Calculations on Ca-doped, O-deficient tetragonal Hf₀.₅Zr₀.₅O₂ (P42/nmc) with Ca on 3.12% of cation sites and compensating vacancies on 1.56% of O sites (Zr₁₆Hf₁₅CaO₆₃ SQS supercell, one configuration, matched to the polar phase's (111) plane at -3% biaxial strain, own lowest-energy orientation) with r2SCAN+rVV10 (remark: the tetragonal cell is distorted, and is tetragonal only on average) yield a mean Bader charge of Ca of 1.58 e, a mean Bader charge of Hf of 2.71 e, a mean Bader charge of Zr of 2.68 e and a mean Bader charge of O of -1.35 e.